{"compound": "AgCrHfS₄", "space_group": "P2/m", "method": "r²SCAN", "zz component of the Cr electric-field-gradient tensor in its principal axis system [×10²¹ V/m²]": 1.12, "EFG asymmetry parameter η at the Cr site": 0.24, "absolute value of the nuclear quadrupole coupling constant of chromium [MHz]": 4.05, "highest nuclear quadrupole resonance frequency of chromium [MHz]": 2.04, "zz component of the Hf electric-field-gradient tensor in its principal axis system [×10²¹ V/m²]": -3.23, "EFG asymmetry parameter η at the Hf site": 0.53}
{"compound": "FrK₂Au₃Sb₂", "space_group": "R-3m", "method": "r2SCAN+rVV10 shifted to the HSE06 gap", "theoretical optical absorption onset relative to Eg [eV]": 0.22, "direct absorption edge (α = 10 μm⁻¹) [eV]": 2.03, "coefficient of direct absorption for 589 nm light [per μm]": 19, "ideal PCE at 0.5 μm absorber thickness (direct transitions only) [%]": 26.5}
{"compound": "Zr₂RhAl", "space_group": "Amm2", "method": "r²SCAN", "ρ × λ (worst axis) [×10⁻¹⁶ Ω m²]": 23.6}
{"compound": "PtIrI₆Br", "space_group": "P312", "method": "r²SCAN", "band gap Eg neglecting spin-orbit coupling (r2SCAN) [eV]": 0.68}
{"compound": "Ti₂NbGa₄", "space_group": "I4/mmm", "method": "r²SCAN", "CIE L*": 76, "colour parameter a*": -5, "b*": 3, "CIE 1976 a,b chroma": 6}
{"compound": "Cu₂CrTe₄", "space_group": "P-42m", "method": "r2SCAN + SOC", "magnetocrystalline anisotropy constant [MJ/m³]": 3.45, "magneto-crystalline anisotropy energy E_MCA [meV per magnetic atom]": 4.0}
{"compound": "BaPt4Au8", "space_group": "I4/mmm", "method": "r²SCAN", "E_f [eV per atom]": -0.24}
{"compound": "Mg₂Ag₃Zn₄", "space_group": "C2/m", "method": "r²SCAN", "E_f [eV per atom]": -0.08}